First-principles data

When Fe2Ru3Al in Cmmm, no. 65 is calculated with r2SCAN meta-GGA, the G is 127 GPa and the Young's modulus E is 321 GPa.